DFT results

With DFT (PBEsol), we obtain for a neutral vacancy on the oxygen sublattice (V_O) in schiavinatoite (BNbO4) (36-atom supercell, elemental reference states) (remark: doubtful: it includes the strain energy of another functional's geometry) a defect formation energy of 5.3 eV.

Calculations on cotunnite hafnia [Pnma] with DFT (r2SCAN) yield a lattice constant a of 5.518 Å, a lattice constant b of 3.300 Å, a lattice constant c of 6.439 Å, a density of 11.92 g/cm³, a mean distance to the nearest neighbour of 2.128 Å and a shortest distance between two atoms of 2.119 Å. Measurements on HfO2 (tetragonal, P42/nmc) find a density of 10 g/cm³ (high-temperature form).

Calculations on a (100)-oriented Mg4ZnO5 surface [C2/m] (8.6 Å thick film) with MACE-MPA-0+D3(BJ) (machine-learned potential) yield a surface energy of 3.3 J/m².

With DFT (PBE), we obtain for a neutral vacancy on the gallium sublattice (V_Ga) (site 3 of 6) in Ga6P5As [Cm] (36-atom supercell, elemental reference states) a defect formation energy of 2.8 eV.

Calculations on V6BiSb3 [R3m] with rev-vdW-DF2 (remark: doubtful: it includes the strain energy of another functional's geometry) yield an energy of formation of -0.1 eV per atom.

With DFT (PBEsol), we obtain for a neutral vacancy on the nitrogen sublattice (V_N) (site 1 of 3) in ZrTi5N6 [P-3m1] (48-atom supercell, elemental reference states) a defect formation energy of 3.1 eV.

With DFT (PBEsol), we obtain for Ti5Ni3Si8 [Pm] a volume of 13 Å³ per atom.

With DFT (PBE), we obtain for the (100) surface of WMoSi4 [C2/m] (11.7 Å film) a density of states within about 0.2 eV of the Fermi level of 0.401 states/eV per atom.